- clean Ir(111) surface, surface Ir atom (bonded to 9 Ir, and to N of the adsorbate; 0.1 Å above the adsorbate-free surface's top heavy atom; one of 2 alike) beside the adsorbed product of the step NH3 → NH2* + H* (NH3 dissociates at a bond to H), areal coverage of 0.98 per square nanometer: RPBE ΔSCF on r²SCAN+rVV10 geometries (remark: the product may have lower forms) Ir 4f7/2 binding energy (referenced to the Fermi level, calibrated to one measured line) 60.63 eV, binding energy offset of the iridium 4f7/2 photoemission peak from the substrate's own peak -0.18 eV